Task: estimate the r2SCAN+rVV10 result for NdLuO3 ilmenite (R-3, cell relaxed at zero pressure) (remark: not checked against measurements; the ilmenite-type cell's phonons weren't tested).
Answer: shortest lattice constant 5.799 Å, middle lattice constant 5.799 Å, longest lattice constant 15.175 Å, volume per formula unit 73.67 Å³ and largest displacement from an ideal site 0.14 Å

Q: What does r2SCAN+rVV10 give for brookite TiO2 with 1 Al for Ti and 1 Ta for Ti in 16 formula units (most stable configuration found, fully relaxed cell, P1 symmetry) (remark: not checked against measurements; the brookite cell's phonons weren't tested)?
A: The shortest lattice constant is 5.128 Å, the middle lattice constant is 5.437 Å, the longest lattice constant is 9.159 Å, the volume per formula unit is 31.92 Å³ and the largest displacement from an ideal site is 0.13 Å.

Task: estimate the r2SCAN+rVV10 result for TiO2 in the brookite structure with substitution of 1 Ge for Ti per 16 f.u. (P1, zero stress) (remark: not checked against measurements; the brookite cell's phonons weren't tested).
Answer: shortest lattice constant 5.121 Å, middle lattice constant 5.427 Å, longest lattice constant 9.143 Å, volume per formula unit 31.76 Å³ and largest displacement from an ideal site 0.08 Å

Task: estimate the r2SCAN+rVV10 result for defect pyrochlore CaGeO3 (stress-free, space group Fd-3m) (remark: not checked against measurements; the defect-pyrochlore cell's phonons weren't tested).
Answer: shortest lattice constant 9.792 Å, middle lattice constant 9.792 Å, longest lattice constant 9.792 Å, volume per formula unit 58.68 Å³ and largest displacement from an ideal site 0.15 Å

Task: estimate the r2SCAN+rVV10 result for defect pyrochlore BaTiO3 (stress-free, space group Cc) (remark: not checked against measurements; the defect-pyrochlore cell is probably only metastable; the defect-pyrochlore cell's phonons weren't tested).
Answer: shortest lattice constant 10.403 Å, middle lattice constant 10.403 Å, longest lattice constant 10.407 Å, volume per formula unit 70.39 Å³ and largest displacement from an ideal site 0.09 Å

Q: What does r2SCAN+rVV10 give for baddeleyite-type TiO2 (P21/c, cell relaxed at zero pressure) (remark: not checked against measurements; the baddeleyite-type cell is probably only metastable; the baddeleyite-type cell's phonons weren't tested)?
A: The shortest lattice constant is 4.784 Å, the middle lattice constant is 4.860 Å, the longest lattice constant is 5.015 Å, the volume per formula unit is 28.73 Å³ and the largest displacement from an ideal site is 0.03 Å.

Task: estimate the r2SCAN+rVV10 result for the hexagonal 4H polymorph of PbSnO3 (P31c, cell relaxed at zero pressure) (remark: not checked against measurements; the 4H hexagonal cell's phonons weren't tested).
Answer: shortest lattice constant 5.848 Å, middle lattice constant 5.848 Å, longest lattice constant 10.031 Å, volume per formula unit 74.26 Å³ and largest displacement from an ideal site 1.13 Å

Task: estimate the r2SCAN+rVV10 result for the anatase polymorph of TiO2 with 1 O-site vacancy and substitution of 2 Ti by Gd per 16 formula units (most stable configuration found, fully relaxed cell, P1 symmetry) (remark: not checked against measurements; the anatase cell is probably only metastable).
Answer: shortest lattice constant 3.780 Å, middle lattice constant 3.813 Å, longest lattice constant 10.064 Å, volume per formula unit 36.26 Å³ and largest displacement from an ideal site 0.65 Å

Task: estimate the r2SCAN+rVV10 result for dysprosium- and fluorine-doped TiO2 of the α-PbO2 type (1 Dy in place of titanium and 1 F in place of oxygen in 8 formula units) (most stable configuration found, fully relaxed cell, P1 symmetry) (remark: not checked against measurements; the α-PbO2-type cell is partly reconstructed; the α-PbO2-type cell's phonons weren't tested).
Answer: shortest lattice constant 4.660 Å, middle lattice constant 4.951 Å, longest lattice constant 5.550 Å, volume per formula unit 31.99 Å³ and largest displacement from an ideal site 0.35 Å

Q: What does r2SCAN+rVV10 give for Ce-substituted α-PbO2-type TiO2 (3 Ce_Ti per 8 f.u.) (one SQS realization, zero-stress geometry, s.g. P1) (remark: not checked against measurements; the α-PbO2-type cell is partly reconstructed; the α-PbO2-type cell's phonons weren't tested)?
A: The shortest lattice constant is 5.046 Å, the middle lattice constant is 5.109 Å, the longest lattice constant is 5.636 Å, the volume per formula unit is 36.23 Å³ and the largest displacement from an ideal site is 0.52 Å.

Q: What does r2SCAN+rVV10 give for α-PbO2-structured TiO2 with 2 Bi replacing Ti and 1 vacant O site for every 16 formula units (most stable configuration found, fully relaxed cell, P1 symmetry) (remark: not checked against measurements; the α-PbO2-type cell is partly reconstructed; the α-PbO2-type cell's phonons weren't tested)?
A: The shortest lattice constant is 4.619 Å, the middle lattice constant is 4.939 Å, the longest lattice constant is 5.563 Å, the volume per formula unit is 31.73 Å³ and the largest displacement from an ideal site is 0.35 Å.

Q: What does r2SCAN+rVV10 give for α-PbO2-structured TiO2 with 1 Ca replacing Ti and 1 vacant O site for every 16 formula units (most stable configuration found, fully relaxed cell, P1 symmetry) (remark: not checked against measurements; the α-PbO2-type cell is partly reconstructed; the α-PbO2-type cell's phonons weren't tested)?
A: The shortest lattice constant is 4.557 Å, the middle lattice constant is 4.928 Å, the longest lattice constant is 5.491 Å, the volume per formula unit is 30.83 Å³ and the largest displacement from an ideal site is 0.41 Å.

Task: estimate the r2SCAN+rVV10 result for brookite SnO2 (stress-free, space group Pbca) (remark: not checked against measurements; the brookite cell's phonons weren't tested).
Answer: shortest lattice constant 5.471 Å, middle lattice constant 5.730 Å, longest lattice constant 9.614 Å, volume per formula unit 37.67 Å³ and largest displacement from an ideal site 0.08 Å

Q: What does r2SCAN+rVV10 give for an anatase TiO2 supercell of 8 formula units with 1 Ga and 1 Sb substituting for Ti (energetically most favorable arrangement found, stress-free cell (P-42m)) (remark: not checked against measurements)?
A: The shortest lattice constant is 3.779 Å, the middle lattice constant is 3.779 Å, the longest lattice constant is 9.696 Å, the volume per formula unit is 34.61 Å³ and the largest displacement from an ideal site is 0.07 Å.

Task: estimate the r2SCAN+rVV10 result for TiO2 in the brookite structure with substitution of 1 Si for Ti per 16 f.u. (P1, zero stress) (remark: not checked against measurements; the brookite cell's phonons weren't tested).
Answer: shortest lattice constant 5.103 Å, middle lattice constant 5.406 Å, longest lattice constant 9.107 Å, volume per formula unit 31.41 Å³ and largest displacement from an ideal site 0.19 Å

Task: estimate the r2SCAN+rVV10 result for defect pyrochlore BaCeO3 (stress-free, space group Fd-3m) (remark: not checked against measurements; the defect-pyrochlore cell's phonons weren't tested).
Answer: shortest lattice constant 11.373 Å, middle lattice constant 11.373 Å, longest lattice constant 11.373 Å, volume per formula unit 91.94 Å³ and largest displacement from an ideal site 0.29 Å

Q: What does r2SCAN+rVV10 give for anatase TiO2 co-doped with 1 Dy substituting for Ti and 1 interstitial H per 8 formula units (most stable configuration found, fully relaxed cell, P1 symmetry) (remark: not checked against measurements)?
A: The shortest lattice constant is 3.768 Å, the middle lattice constant is 3.801 Å, the longest lattice constant is 10.090 Å, the volume per formula unit is 36.12 Å³ and the largest displacement from an ideal site is 0.80 Å.

Task: estimate the r2SCAN+rVV10 result for anatase TiO2 with 3 Ga for Ti and 1 interstitial Ga in 16 formula units (lowest arrangement found, stress-free, space group P1) (remark: not checked against measurements).
Answer: shortest lattice constant 3.807 Å, middle lattice constant 3.823 Å, longest lattice constant 9.452 Å, volume per formula unit 34.38 Å³ and largest displacement from an ideal site 0.49 Å

Task: estimate the r2SCAN+rVV10 result for wurtzite MgO with 2 Be for Mg in 16 formula units (lowest arrangement found, stress-free, space group Pm) (remark: not checked against measurements; the wurtzite cell's phonons weren't tested).
Answer: shortest lattice constant 3.372 Å, middle lattice constant 3.390 Å, longest lattice constant 4.218 Å, volume per formula unit 20.84 Å³ and largest displacement from an ideal site 0.45 Å

Task: estimate the r2SCAN+rVV10 result for aluminum- and fluorine-doped TiO2 of the α-PbO2 type (1 Al in place of titanium and 1 F in place of oxygen in 16 formula units) (most stable configuration found, fully relaxed cell, P1 symmetry) (remark: not checked against measurements; the α-PbO2-type cell's phonons weren't tested).
Answer: shortest lattice constant 4.524 Å, middle lattice constant 4.880 Å, longest lattice constant 5.486 Å, volume per formula unit 30.28 Å³ and largest displacement from an ideal site 0.14 Å

Task: estimate the r2SCAN+rVV10 result for anatase TiO2 with 1 Sc for Ti and 1 P for Ti in 8 formula units (lowest arrangement found, stress-free, space group Cm) (remark: not checked against measurements).
Answer: shortest lattice constant 3.618 Å, middle lattice constant 3.761 Å, longest lattice constant 9.940 Å, volume per formula unit 33.81 Å³ and largest displacement from an ideal site 0.66 Å

Task: estimate the r2SCAN+rVV10 result for the anatase polymorph of TiO2 with 1 O-site vacancy and substitution of 2 Ti by Er per 8 formula units (most stable configuration found, fully relaxed cell, P1 symmetry) (remark: not checked against measurements; the anatase cell is probably only metastable; the anatase cell is partly reconstructed).
Answer: shortest lattice constant 3.561 Å, middle lattice constant 3.740 Å, longest lattice constant 10.590 Å, volume per formula unit 35.11 Å³ and largest displacement from an ideal site 1.57 Å

Q: What does r2SCAN+rVV10 give for α-PbO2-type TiO2 with 4 Al for Ti and 2 O vacancies in 12 formula units (one SQS realization, zero-stress geometry, s.g. P1) (remark: not checked against measurements; the α-PbO2-type cell is partly reconstructed; the α-PbO2-type cell's phonons weren't tested)?
A: The shortest lattice constant is 4.866 Å, the middle lattice constant is 4.932 Å, the longest lattice constant is 5.501 Å, the volume per formula unit is 31.74 Å³ and the largest displacement from an ideal site is 0.76 Å.

Q: What does r2SCAN+rVV10 give for an anatase TiO2 supercell of 8 formula units with 2 Al and 2 Ta substituting for Ti (most stable configuration found, fully relaxed cell, C222 symmetry) (remark: not checked against measurements)?
A: The shortest lattice constant is 3.763 Å, the middle lattice constant is 3.763 Å, the longest lattice constant is 9.588 Å, the volume per formula unit is 33.94 Å³ and the largest displacement from an ideal site is 0.07 Å.